DFT results

- methylated amorphous SiO2 with 2.8 Si-CH3/nm² and 1.4 OH/nm² (model of SiOCH), bis(cyclopentadienyl)dimethylhafnium adsorbed, cell footprint 1.45 nm²: transition-state theory on optB88-vdW//r²SCAN+rVV10 (remark: not checked against measurements; one patch of a glass that a learned potential made; the slab may have a lower form) Arrhenius activation energy of molecular desorption at 250 °C 0.81 eV, log10 of the first-order rate constant for molecular desorption in s⁻¹ at 150 °C 8.3, log10 of the first-order rate constant for molecular desorption in s⁻¹ at 250 °C 10.1, log10 of the first-order rate constant for molecular desorption in s⁻¹ at 350 °C 11.4, log10 of the first-order rate constant for molecular desorption in s⁻¹ at 450 °C 12.3
- clean Ru(0001) surface, (cyclopentadienyl)trimethoxohafnium adsorbed on a full inhibitor layer of bis(dimethylamino)dimethylsilane (bound by SiMe2(NMe2)2 → SiC6H17N2* + ½ H2; 1.9 per nm²), cell footprint 1.57 nm²: transition-state theory on optB88-vdW//r²SCAN+rVV10 (remark: not checked against measurements; with estimated vibrations) Arrhenius activation energy of molecular desorption at 250 °C 0.79 eV, log10 of the first-order rate constant for molecular desorption in s⁻¹ at 150 °C 8.9, log10 of the first-order rate constant for molecular desorption in s⁻¹ at 250 °C 10.7, log10 of the first-order rate constant for molecular desorption in s⁻¹ at 350 °C 11.9
- bare W(110), (cyclopentadienyl)trimethoxohafnium adsorbed on a full inhibitor layer of acetylacetone (enol) (bound by Hacac → C5H7O2* + ½ H2; 2.7 per nm²), 1.48 nm² cell: transition-state theory on optB88-vdW//r²SCAN+rVV10 (remark: not checked against measurements; with estimated vibrations) Arrhenius activation energy of molecular desorption at 250 °C 0.67 eV, log10 of the first-order rate constant for molecular desorption in s⁻¹ at 150 °C 10.3, log10 of the first-order rate constant for molecular desorption in s⁻¹ at 250 °C 11.9, log10 of the first-order rate constant for molecular desorption in s⁻¹ at 350 °C 12.9
- bare Mo(110), dichlorobis(cyclopentadienyl)hafnium adsorbed, 1.12 nm² cell: transition-state theory on r²SCAN+rVV10 Arrhenius activation energy of molecular desorption at 250 °C 2.39 eV, lg(A/s⁻¹) for desorption of the undissociated molecule, T = 250 °C 18.2, log10 of the first-order rate constant for molecular desorption in s⁻¹ at 150 °C -10.3, log10 of the first-order rate constant for molecular desorption in s⁻¹ at 250 °C -4.8, log10 of the first-order rate constant for molecular desorption in s⁻¹ at 350 °C -1.2, log10 of the first-order rate constant for molecular desorption in s⁻¹ at 450 °C 1.5
- bare TiN(100), bis(ethylbenzene)molybdenum adsorbed on a full inhibitor layer of aniline (bound by aniline → C6H6N* + ½ H2; 4.5 per nm²), less one molecule per cell,, 1.78 nm² cell: transition-state theory on rev-vdW-DF2//r²SCAN+rVV10 (remark: not checked against measurements; a structure isn't fully relaxed; with estimated vibrations) Arrhenius activation energy of molecular desorption at 250 °C 0.64 eV, log10 of the first-order rate constant for molecular desorption in s⁻¹ at 150 °C 10.8, log10 of the first-order rate constant for molecular desorption in s⁻¹ at 250 °C 12.3
- a-Si3N4 surface bearing 4.3 NH2 groups and 4.3 NH groups per nm², (dimethylamino)trimethylsilane adsorbed, cell footprint 1.16 nm²: transition-state theory on optB88-vdW//r²SCAN+rVV10 (remark: not checked against measurements; one patch of a glass that a learned potential made; the slab has a lower form) Arrhenius activation energy of molecular desorption at 250 °C 0.74 eV, log10 of the first-order rate constant for molecular desorption in s⁻¹ at 150 °C 9.0, log10 of the first-order rate constant for molecular desorption in s⁻¹ at 250 °C 10.7, log10 of the first-order rate constant for molecular desorption in s⁻¹ at 350 °C 11.8, log10 of the first-order rate constant for molecular desorption in s⁻¹ at 450 °C 12.6
- amorphous Al2O3 film surface with an areal OH density of 7.2/nm², MoCl5 adsorbed on a full inhibitor layer of trichloro(propyl)silane (bound by Si(nPr)Cl3 + H* → SiC3H7Cl2* + HCl; 2.7 per nm²), cell footprint 1.11 nm²: transition-state theory on rev-vdW-DF2//r²SCAN+rVV10 (remark: not checked against measurements; one patch of a glass that a learned potential made; the slab has a lower form; with estimated vibrations) Arrhenius activation energy of molecular desorption at 400 °C 0.57 eV, log10 of the first-order rate constant for molecular desorption in s⁻¹ at 250 °C 11.0, log10 of the first-order rate constant for molecular desorption in s⁻¹ at 400 °C 12.3, log10 of the first-order rate constant for molecular desorption in s⁻¹ at 550 °C 13.1
- clean Cu(111) surface, tetrakis(dimethylamido)molybdenum adsorbed, cell footprint 0.88 nm²: transition-state theory on rev-vdW-DF2//r²SCAN+rVV10 (remark: this method missed its lab check on desorption; crowded by its periodic images) Arrhenius activation energy of molecular desorption at 250 °C 1.11 eV, log10 of the first-order rate constant for molecular desorption in s⁻¹ at 150 °C 8.3, log10 of the first-order rate constant for molecular desorption in s⁻¹ at 250 °C 10.9, log10 of the first-order rate constant for molecular desorption in s⁻¹ at 350 °C 12.6
- amorphous HfO2 with 6.7 OH per nm², isopropanol adsorbed, 1.19 nm² cell: transition-state theory on ωB97M-V//r²SCAN+rVV10 (remark: not checked against measurements; one patch of a glass that a learned potential made) Arrhenius activation energy of molecular desorption at 250 °C 1.20 eV, log10 of the first-order rate constant for molecular desorption in s⁻¹ at 150 °C 3.0, log10 of the first-order rate constant for molecular desorption in s⁻¹ at 250 °C 5.7, log10 of the first-order rate constant for molecular desorption in s⁻¹ at 350 °C 7.6, log10 of the first-order rate constant for molecular desorption in s⁻¹ at 450 °C 8.9
- Cu native-oxide surrogate, Cu2O(100) with 5.6 bridging OH per square nanometer, bis(ethylcyclopentadienyl)ruthenium adsorbed, cell footprint 1.43 nm²: transition-state theory on optB88-vdW//r²SCAN+rVV10 (remark: not checked against measurements) Arrhenius activation energy of molecular desorption at 250 °C 1.06 eV, log10 of the first-order rate constant for molecular desorption in s⁻¹ at 150 °C 5.0, log10 of the first-order rate constant for molecular desorption in s⁻¹ at 250 °C 7.4, log10 of the first-order rate constant for molecular desorption in s⁻¹ at 350 °C 9.1, log10 of the first-order rate constant for molecular desorption in s⁻¹ at 450 °C 10.2
- amorphous TiO2 film surface with an areal OH density of 4.1/nm², tetrakis(dimethylamido)hafnium adsorbed on a full inhibitor layer of trimethoxy(propyl)silane (bound by Si(nPr)(OMe)3 + H* → SiC5H13O2* + CH4O; 2.0 per nm²), less one molecule per cell,, cell footprint 1.46 nm²: transition-state theory on optB88-vdW//r²SCAN+rVV10 (remark: not checked against measurements; one patch of a glass that a learned potential made; with estimated vibrations) Arrhenius activation energy of molecular desorption at 250 °C 1.15 eV, log10 of the first-order rate constant for molecular desorption in s⁻¹ at 150 °C 5.4, log10 of the first-order rate constant for molecular desorption in s⁻¹ at 250 °C 8.0, log10 of the first-order rate constant for molecular desorption in s⁻¹ at 350 °C 9.8